Al2Ga2P3As in Pm, +1.6% uniaxial strain along [100]
functional: r²SCAN+D4
m$_{h}$* (harmonic average over directions): 0.321 mₑ

Ga$_{2}$AlAs$_{3}$ in P3m1, No. 156, under biaxial strain of +2.4% in the (0001) plane, other dimensions fixed
functional: PW91
m$_{h}$* (harmonic average over directions): 0.161 mₑ

ZrSiC$_{2}$ in Cm, No. 8, under 3 GPa
functional: DFT (PBE)
remark: doubtful: the gap is so narrow that the bands may be inverted
m$_{h}$* (harmonic average over directions): 1.678 mₑ

YLuO$_{3}$ in P3m1, No. 156, under biaxial strain of +3% in the (0001) plane, other dimensions fixed
functional: LAK
m$_{h}$* (harmonic average over directions): 0.992 mₑ
total energy per atom referenced to zero strain: 26.42 meV per atom
average in-plane normal stress (+ tensile, − compressive): 10.71 GPa

ilmenite MgSnO$_{3}$
functional: DFT (PBEsol)
m$_{h}$* (harmonic average over directions): 1.856 mₑ

SiO$_{2}$ in C2/c, No. 15, uniaxial ε_[100] = -2.25%, ε$_{⊥}$ = 0
functional: DFT (r2SCAN)
remark: doubtful
m$_{h}$* (harmonic average over directions): 3.239 mₑ

Ba$_{2}$CaSn$_{3}$O$_{9}$ in Amm2, No. 38
functional: LAK
remark: doubtful
m$_{h}$* (harmonic average over directions): 1.106 mₑ

SrAl2Se4 in Cccm, on the lattice of SrGa2Se4
functional: PBEsol+D3(BJ)
remark: doubtful
m$_{h}$* (harmonic average over directions): 0.704 mₑ

delafossite AgTaN2 in R-3m, -0.5% biaxial strain in the (11-20) plane
functional: DFT (r2SCAN)
m$_{h}$* (harmonic average over directions): 0.347 mₑ
total energy per atom referenced to zero strain: 1.049 meV per atom
average in-plane normal stress (+ tensile, − compressive): -2.274 GPa

CdAl$_{4}$As$_{4}$S in R3m, No. 160
functional: SCAN
m$_{h}$* (harmonic average over directions): 0.315 mₑ

CdZn$_{4}$S$_{5}$ in R3m, No. 160
functional: DFT (PBEsol)
m$_{h}$* (harmonic average over directions): 0.493 mₑ

HfTiO$_{4}$ in I4$_{1}$md, No. 109, +0.75% biaxial strain parallel to (001)
functional: DFT (PBEsol)
m$_{h}$* (harmonic average over directions): 2.474 mₑ
total energy per atom referenced to zero strain: 1.324 meV per atom
average in-plane normal stress (+ tensile, − compressive): 2.762 GPa

Sr$_{2}$HfPbO$_{6}$ in I4/m, No. 87
functional: r²SCAN+rVV10
remark: doubtful
m$_{h}$* (harmonic average over directions): 2.488 mₑ

Ca2HfSnO6 in C2/m
functional: LAK
m$_{h}$* (harmonic average over directions): 2.247 mₑ

zinc-blende AlP in F-43m
functional: DFT (PBE)
m$_{h}$* (harmonic average over directions): 0.345 mₑ

HfZrS$_{4}$ in Pmmn, No. 59
functional: DFT (PBE)
m$_{h}$* (harmonic average over directions): 0.391 mₑ

Hf$_{2}$ZrTiO$_{8}$ in Cm, No. 8, under uniaxial strain of -1.5% in the [001] direction
functional: DFT (PBE)
remark: doubtful
m$_{h}$* (harmonic average over directions): 3.648 mₑ

LaGdO$_{3}$ in P3m1, No. 156
functional: DFT (r2SCAN)
m$_{h}$* (harmonic average over directions): 1.293 mₑ
largest atomic spin magnetic moment: 6.754 μ_B

Pb3ZrTi2O9 in Cmmm, at 6 GPa
functional: r²SCAN+rVV10
m$_{h}$* (harmonic average over directions): 0.468 mₑ

double perovskite Na$_{2}$LiAlH$_{6}$, under uniaxial strain of +1% in the [110] direction
functional: DFT (PBE)
remark: doubtful
m$_{h}$* (harmonic average over directions): 0.636 mₑ

Pb$_{2}$ZrTiO$_{6}$ in P4/mmm, No. 123
functional: DFT (PBEsol)
m$_{h}$* (harmonic average over directions): 0.429 mₑ

CdZn$_{3}$O$_{4}$ in Amm2, No. 38
functional: DFT (r2SCAN)
m$_{h}$* (harmonic average over directions): 0.369 mₑ

HfPtS$_{4}$ in P2/m, No. 10
functional: SCAN
m$_{h}$* (harmonic average over directions): 0.557 mₑ

SnGeSSe, sheet, -1% uniaxial strain along a shortest lattice vector
functional: WC
m$_{h}$* (harmonic average over directions): 0.212 mₑ

AlB$_{3}$N$_{4}$ in Imm2, No. 44, under 1 GPa
functional: GFN1-xTB (tight binding)
remark: doubtful: it relaxed to a cell whose proportions differ from the given one's by over 8%
m$_{h}$* (harmonic average over directions): 1.343 mₑ

ScCu3Se3 in R-3, +3% biaxial strain in the (0001) plane
functional: vdW-DF-cx
m$_{h}$* (harmonic average over directions): 0.323 mₑ
total energy per atom referenced to zero strain: 11.76 meV per atom
average in-plane normal stress (+ tensile, − compressive): 3.204 GPa

Cs2PbSnBr6 in Fm-3m
functional: revTPSS
m$_{h}$* (harmonic average over directions): 0.112 mₑ

PbTi$_{2}$SnO$_{6}$ in P4/mmm, No. 123, under 3 GPa
functional: DFT (PBE)
m$_{h}$* (harmonic average over directions): 0.409 mₑ

SrBi$_{2}$TiO$_{6}$ in R32, No. 155
functional: BLYP
m$_{h}$* (harmonic average over directions): 0.643 mₑ

Al$_{4}$Se$_{3}$S in Cm, No. 8
functional: r²SCAN+rVV10
m$_{h}$* (harmonic average over directions): 0.543 mₑ

KAgIn$_{2}$S$_{4}$ in I$\bar{4}$, No. 82
functional: DFT (PBE)
m$_{h}$* (harmonic average over directions): 2.336 mₑ

Mo2S3Te in P3m1, -4.5% biaxial strain in the (0001) plane
functional: PBE+D3(BJ)
remark: doubtful: the gap is so narrow that the bands may be inverted
m$_{h}$* (harmonic average over directions): 0.696 mₑ